First-principles data

GeHfO8TiZr (Pm, no. 6)
functional: vdW-DF-C09
hole mass (harmonic mean over directions): 1.778 m_e

Br6CaCsRbZn (F-43m, no. 216)
functional: DFT-PBE
remark: doubtful
hole mass (harmonic mean over directions): 1.260 m_e

Cu2Ag2SO (Cmm2)
functional: DFT-r2SCAN
hole mass (harmonic mean over directions): 0.365 m_e
highest zone-centre vibration of the computed cell: 605.2 cm⁻¹

YSc2AlN4 (P2/m)
functional: LAK
hole mass (harmonic mean over directions): 0.382 m_e

ordered LuGa0.5Al0.5O3 (C2/m, no. 12)
functional: DFT-PBE
hole mass (harmonic mean over directions): 2.598 m_e

rucklidgeite (Bi2PbTe4), nanosheet, number of layers: 2
functional: optB88-vdW
hole mass (harmonic mean over directions): 0.652 m_e

AgBa2Cu2NaO4 (P-1, no. 2)
functional: DFT-PBE
remark: doubtful
hole mass (harmonic mean over directions): 2.032 m_e

In9Ga3Se6TeS5 (P31m)
functional: PBE+D3
hole mass (harmonic mean over directions): 0.213 m_e

Cl12CsSn2Tl3 (P-4m2, no. 115)
functional: DFT (LDA)
remark: doubtful
hole mass (harmonic mean over directions): 1.737 m_e

OTl2 (R-3m, no. 166), nanosheet, number of layers: 4
functional: DFT-r2SCAN
hole mass (harmonic mean over directions): 0.272 m_e

CdGeS4Zn (Imma, no. 74)
functional: DFT-r2SCAN
hole mass (harmonic mean over directions): 1.106 m_e

Cs3KF4 (Pm-3m)
functional: DFT-PBEsol
remark: doubtful
hole mass (harmonic mean over directions): 1.668 m_e